crystal	space group	system	method	remark	HSE06 conduction-band effective mass in the heavy-mass direction [m₀]
Sc2Ga5RhO12	P-1	carriers: electrons	HSE06	or more	50